| compound | symmetry | system | functional | average distance d_avg from Ba to the 17 nearest atoms [Å] | average distance d_avg from Ca to the 17 nearest atoms [Å] |
|---|---|---|---|---|---|
| ordered Ba0.5Ca0.5Pt2BiSb | Pm | 1:1 superlattice | DFT-r2SCAN | 3.661 | 3.601 |